We ran DD-r2SCANH with spin-orbit coupling on silver tetrafluoroaurate (No. 140) and found that its excess of the least direct gap over the band gap by DD-r2SCANH is 0.00 eV.
When BaPb2F6 (No. 143) is calculated with DD-r2SCANH with spin-orbit coupling, the excess of the least direct gap over the band gap by DD-r2SCANH is 0.21 eV.
We ran DD-r2SCANH with spin-orbit coupling on Rb2Zn3S4 (Ibam) and found that its excess of the least direct gap over the band gap by DD-r2SCANH is 0.00 eV.
When NaBaBi (P-62m) is calculated with DD-r2SCANH with spin-orbit coupling, the excess of the least direct gap over the band gap by DD-r2SCANH is 0.00 eV.
We ran DD-r2SCANH with spin-orbit coupling on germanium(II) fluoride (No. 36) and found that its excess of the least direct gap over the band gap by DD-r2SCANH is 0.17 eV.
We ran DD-r2SCANH with spin-orbit coupling on CsTaCl6 (C2/c) and found that its excess of the least direct gap over the band gap by DD-r2SCANH is 0.02 eV.
When trigonal lithium potassium sulphate is calculated with DD-r2SCANH, the excess of the least direct gap over the band gap by DD-r2SCANH is 0.00 eV.
When Cs2P4O11 (No. 1) is calculated with DD-r2SCANH with spin-orbit coupling, the excess of the least direct gap over the band gap by DD-r2SCANH is 0.03 eV.
We ran DD-r2SCANH with spin-orbit coupling on KSbB2O6 (Cc) and found that its excess of the least direct gap over the band gap by DD-r2SCANH is 0.30 eV.
We ran DD-r2SCANH with spin-orbit coupling on I-gold monobromide and found that its excess of the least direct gap over the band gap by DD-r2SCANH is 0.00 eV.
When lithium aluminum tetrafluoride (No. 14) is calculated with DD-r2SCANH, the excess of the least direct gap over the band gap by DD-r2SCANH is 0.00 eV.
We ran DD-r2SCANH with spin-orbit coupling on SrHf(BO3)2 (P-31c) and found that its excess of the least direct gap over the band gap by DD-r2SCANH is 0.06 eV.
We ran DD-r2SCANH with spin-orbit coupling on β-NaFeO2-type lithium indium sulfide and found that its excess of the least direct gap over the band gap by DD-r2SCANH is 0.00 eV.
We ran DD-r2SCANH on NaHPO3F (Cc) and found that its excess of the least direct gap over the band gap by DD-r2SCANH is 0.11 eV.
We ran DD-r2SCANH with spin-orbit coupling on Cs3Sc2Br9 (No. 164) and found that its excess of the least direct gap over the band gap by DD-r2SCANH is 0.12 eV.
We ran DD-r2SCANH with spin-orbit coupling on indium(III) tungstate (No. 13) and found that its excess of the least direct gap over the band gap by DD-r2SCANH is 0.06 eV.
When CaAgBr3 (No. 164) is calculated with DD-r2SCANH with spin-orbit coupling, the excess of the least direct gap over the band gap by DD-r2SCANH is 0.00 eV.
When Na2LiPO4 (No. 36) is calculated with DD-r2SCANH, the excess of the least direct gap over the band gap by DD-r2SCANH is 0.03 eV.
When Mg(SO3F)2·2H2O (No. 14) is calculated with DD-r2SCANH, the excess of the least direct gap over the band gap by DD-r2SCANH is 0.05 eV.
When gallium(III) iodate (No. 173) is calculated with DD-r2SCANH with spin-orbit coupling, the excess of the least direct gap over the band gap by DD-r2SCANH is 0.05 eV.
We ran DD-r2SCANH on lithium aluminum disulfide (No. 155) and found that its excess of the least direct gap over the band gap by DD-r2SCANH is 0.00 eV.
We ran DD-r2SCANH with spin-orbit coupling on Al3SbSe4 (No. 11) and found that its excess of the least direct gap over the band gap by DD-r2SCANH is 0.67 eV.
We ran DD-r2SCANH with spin-orbit coupling on Ag2HgSnS4 (No. 82) and found that its excess of the least direct gap over the band gap by DD-r2SCANH is 0.00 eV.
When BaCu2Te2 (No. 62) is calculated with DD-r2SCANH with spin-orbit coupling, the excess of the least direct gap over the band gap by DD-r2SCANH is 0.00 eV.